| Compound | Case | Functional | Remark | Result |
|---|---|---|---|---|
| Cu(111) (clean surface) | surface Cu atom (bonded to 9 Cu, and to C of the adsorbate; 0.2 Å above the adsorbate-free surface's top heavy atom; one of 2 alike) beside intact adsorbed tricarbonyl(1,3-cyclohexadiene)ruthenium, adsorbed at an areal density of 1.14/nm² | RPBE ΔSCF on r2SCAN+rVV10 geometries | its lab check passed, but had no case like this; partly dissociated, with a bond stretched by over 18%; at best metastable, as a reacted form is lower | Cu 2p3/2 BE (vs. E<sub>F</sub>, one-point calibration to experiment) 932.89 eV; E<sub>B</sub>(Cu 2p3/2) − E<sub>B</sub>(substrate Cu 2p3/2) 0.08 eV |
| clean Cu<sub>2</sub>O(111) | surface Cu atom (bonded to O, and to S of the adsorbate; 0.6 Å below the adsorbate-free surface's top heavy atom) beside intact adsorbed EtSH, adsorbed at an areal density of 0.81/nm² | PBEsol ΔSCF on r2SCAN+rVV10 geometries | its lab check passed, but had no case like this; another termination may be more stable; the surface is metastable, as it has a lower form; its calibration, in a metal, may not carry over; less sure for a transition metal in a compound | Cu 2p3/2 binding energy (referenced to the vacuum level of the adsorbate-free surface, calibrated to one measured line) 938.18 eV |